{"compound": "In₂GaBNP₃", "space_group": "P1, #1", "system": "-1% biaxial strain in the (010) plane", "method": "DFT (PBEsol)", "strain-induced change in total energy [meV per atom]": 2.195, "⟨σ∥⟩ (tension positive) [GPa]": -1.965}
{"compound": "AgAuGa₂Se₄", "space_group": "I-4, #82", "system": "+2.25% uniaxial strain along [100], other dimensions held", "method": "DFT (PBEsol)", "strain-induced change in total energy [meV per atom]": 3.056, "uniaxial normal stress (compression negative) [GPa]": 1.815}
{"compound": "CaAg₂GeS₄", "space_group": "I-42m, #121", "system": "-1.5% uniaxial strain along [001], other dimensions held", "method": "r2SCAN meta-GGA", "strain-induced change in total energy [meV per atom]": 1.274, "uniaxial normal stress (compression negative) [GPa]": -1.117}
{"compound": "Cr₅NiTe₈", "space_group": "P2/m, #10", "system": "-1.5% biaxial strain in the (001) plane, other dimensions held", "method": "MACE-MPA-0 (machine-learned potential)", "strain-induced change in total energy [meV per atom]": 4.092, "⟨σ∥⟩ (tension positive) [GPa]": -1.868}
{"compound": "Ba₂BiTaO₆", "space_group": "C2/m, #12", "system": "+1.5% biaxial strain in the (010) plane", "method": "MACE-MPA-0 (machine-learned potential)", "strain-induced change in total energy [meV per atom]": 4.994, "⟨σ∥⟩ (tension positive) [GPa]": 3.198}
{"compound": "hexaindium heptasulfide", "space_group": "P2₁/m, #11", "system": "+0.75% biaxial strain in the (001) plane", "method": "DFT (PBEsol)", "strain-induced change in total energy [meV per atom]": 0.614, "⟨σ∥⟩ (tension positive) [GPa]": 0.614}
{"compound": "Heusler Ni₂CuSn", "system": "-3% biaxial strain in the (111) plane, other dimensions held", "method": "CHGNet 0.3.0 (machine-learned potential)", "strain-induced change in total energy [meV per atom]": 28.61, "⟨σ∥⟩ (tension positive) [GPa]": -12.99}
{"compound": "Cd₂AuZn₃", "space_group": "R-3m, #166", "system": "-1% biaxial strain in the (0001) plane", "method": "r2SCAN meta-GGA", "remark": "doubtful", "strain-induced change in total energy [meV per atom]": 1.684}
{"compound": "Ga₃Al₃N₅P", "space_group": "Pmm2, #25", "system": "-1.5% uniaxial strain along [010]", "method": "r2SCAN meta-GGA", "strain-induced change in total energy [meV per atom]": 2.116, "uniaxial normal stress (compression negative) [GPa]": -3.648}
{"compound": "Ba₃As₂Sb", "space_group": "P-62m, #189", "system": "-3.6% biaxial strain in the (10-10) plane", "method": "r2SCAN meta-GGA", "strain-induced change in total energy [meV per atom]": 17.03, "⟨σ∥⟩ (tension positive) [GPa]": -1.900}
{"compound": "4H-Ge", "space_group": "P63/mmc", "system": "+1% uniaxial strain along [0001]", "method": "DFT (PBEsol)", "strain-induced change in total energy [meV per atom]": 1.031, "uniaxial normal stress (compression negative) [GPa]": 1.411}
{"compound": "Ge₆SnSi₃C₆", "space_group": "Pm, #6", "system": "+2% biaxial strain in the (001) plane, other dimensions held", "method": "HSE06 hybrid DFT", "remark": "doubtful: two programs disagree under PBEsol", "strain-induced change in total energy [meV per atom]": 13.02}
{"compound": "tetragonal perovskite barium metatitanate", "system": "+2.4% uniaxial strain along [110]", "method": "vdW-DF-C09", "strain-induced change in total energy [meV per atom]": 6.225, "uniaxial normal stress (compression negative) [GPa]": 6.542}
{"compound": "CoV", "space_group": "Pm-3m", "system": "+1% uniaxial strain along [110], other dimensions held", "method": "CHGNet 0.3.0 (machine-learned potential)", "strain-induced change in total energy [meV per atom]": 0.930, "uniaxial normal stress (compression negative) [GPa]": 2.143}
{"compound": "Ti₂Cu₃", "space_group": "I4/mmm, #139", "system": "+1.5% shear strain between [001] and [100]", "method": "PET-OMat-S (machine-learned potential)", "strain-induced change in total energy [meV per atom]": 0.727, "shear stress component [GPa]": 1.112}
{"compound": "Sc3GaAl4N8", "space_group": "Cm", "system": "+1% biaxial strain in the (010) plane", "method": "DFT (PBEsol)", "strain-induced change in total energy [meV per atom]": 1.939, "⟨σ∥⟩ (tension positive) [GPa]": 2.811}
{"compound": "LaRhNiSnSb", "space_group": "P4/nmm", "system": "-2% biaxial strain in the (100) plane", "method": "PET-OMat-S (machine-learned potential)", "strain-induced change in total energy [meV per atom]": 9.230, "⟨σ∥⟩ (tension positive) [GPa]": -3.688}
{"compound": "SbSe₂", "space_group": "C2/m, #12", "system": "+1% biaxial strain in the (001) plane", "method": "PET-OMat-S+D3(BJ) (machine-learned potential)", "strain-induced change in total energy [meV per atom]": 0.915, "⟨σ∥⟩ (tension positive) [GPa]": 0.506}
{"compound": "LaFCl₂", "space_group": "P6₃/mmc, #194", "system": "-0.8% biaxial strain in the (0001) plane", "method": "r²SCAN+D3(BJ)", "strain-induced change in total energy [meV per atom]": 1.748, "⟨σ∥⟩ (tension positive) [GPa]": -1.333}
{"compound": "Cs₂YScSe₄", "space_group": "P-3m1, #164", "system": "+2.4% biaxial strain in the (11-20) plane", "method": "PET-MAD-S 1.6 (machine-learned potential)", "strain-induced change in total energy [meV per atom]": 9.366, "⟨σ∥⟩ (tension positive) [GPa]": 1.881}
{"compound": "LaPtSbO6", "space_group": "P312", "system": "-1.6% biaxial strain in the (10-10) plane", "method": "r2SCAN meta-GGA", "strain-induced change in total energy [meV per atom]": 4.685, "⟨σ∥⟩ (tension positive) [GPa]": -3.153}
{"compound": "Li2BaSiO4", "space_group": "I-42m", "system": "+1% biaxial strain in the (100) plane", "method": "PET-OMat-S (machine-learned potential)", "strain-induced change in total energy [meV per atom]": 0.811, "⟨σ∥⟩ (tension positive) [GPa]": 1.008}
{"compound": "La₂PbI₂", "space_group": "R-3m, #166", "system": "-1% biaxial strain in the (001) plane", "method": "PET-OMat-S+D3(BJ) (machine-learned potential)", "strain-induced change in total energy [meV per atom]": 0.775, "⟨σ∥⟩ (tension positive) [GPa]": -0.321}
{"compound": "IrGa₄Al", "space_group": "I4/mcm, #140", "system": "-1.2% biaxial strain in the (001) plane", "method": "r2SCAN meta-GGA", "strain-induced change in total energy [meV per atom]": 2.546, "⟨σ∥⟩ (tension positive) [GPa]": -2.021}
{"compound": "Sc4N2Te3", "space_group": "Pnma", "system": "-3% uniaxial strain along [100]", "method": "PET-MAD-S 1.6 (machine-learned potential)", "strain-induced change in total energy [meV per atom]": 6.036, "uniaxial normal stress (compression negative) [GPa]": -2.803}
{"compound": "stannite-type Cu₂HgGeS₄", "system": "-3% biaxial strain in the (110) plane, other dimensions held", "method": "r2SCAN meta-GGA", "strain-induced change in total energy [meV per atom]": 21.21, "⟨σ∥⟩ (tension positive) [GPa]": -6.077}
{"compound": "Bi2Sb2STe5", "space_group": "R3m", "system": "+2% uniaxial strain along [11-20]", "method": "rev-vdW-DF2", "strain-induced change in total energy [meV per atom]": 1.886, "uniaxial normal stress (compression negative) [GPa]": 0.937}
{"compound": "NiIn4Ag", "space_group": "P4/mmm", "system": "+1.5% biaxial strain in the (001) plane", "method": "MACE-MPA-0 (machine-learned potential)", "strain-induced change in total energy [meV per atom]": 2.014, "⟨σ∥⟩ (tension positive) [GPa]": 0.987}
{"compound": "LaMnGe", "space_group": "P4/nmm, #129", "system": "+1% uniaxial strain along [001]", "method": "DFT-LDA", "strain-induced change in total energy [meV per atom]": 0.262, "uniaxial normal stress (compression negative) [GPa]": 0.410}
{"compound": "Ti₅Co₂", "space_group": "C2/c, #15", "system": "+1% uniaxial strain along [010]", "method": "DFT (PBEsol)", "strain-induced change in total energy [meV per atom]": 0.513, "uniaxial normal stress (compression negative) [GPa]": 0.807}
{"compound": "TiRuAl₂", "space_group": "F-43m, #216", "system": "+2.25% biaxial strain in the (111) plane, other dimensions held", "method": "MACE-MPA-0 (machine-learned potential)", "strain-induced change in total energy [meV per atom]": 15.91, "⟨σ∥⟩ (tension positive) [GPa]": 7.179}
{"compound": "Rh₂RuAl₄", "space_group": "R3m, #160", "system": "-1% biaxial strain in the (0001) plane", "method": "r²SCAN+rVV10", "strain-induced change in total energy [meV per atom]": 3.063, "⟨σ∥⟩ (tension positive) [GPa]": -3.601}